DFT results

crystal; space group; theory; formation enthalpy [eV/atom]
NiPdCuSn; F-43m; DFT-r2SCAN; -0.20